crystal & case & functional & remark & net spin on the atom (in its Voronoi cell) [electrons] \\
\hline
diamond cubic Si & substitutional Zn, charge 0, spin 1, about C3v symmetry, nucleus: Si with 4 Si at 2.35 to 2.36 Å, 6.01 Å from the atom with the most spin, mean of 3 alike & DD-PBE0 on HSE06 geometries & the ground state is unsure; sensitive to the k-mesh & 0.021 \\